DFT results

Calculations on Ti5FeIr6 in Immm with DFT-r2SCAN yield a magnetic moment on the iron atom of 2.96 μB.